First-principles data

Crystal & Space group & System & Functional & dNN(Cu–S) at q = 0 [Å] & Magnitude of the Cu displacement from its lattice site for defect charge 0 [Å] & dNN(Cu–S) at q = -1 [Å] & Magnitude of the Cu displacement from its lattice site for defect charge -1 [Å] \\
\hline
zinc-blende CdS & F-43m & Cu on Cd's site & DD-RSH-CAM & 2.37 & 0.05 & 2.38 & 0.01 \\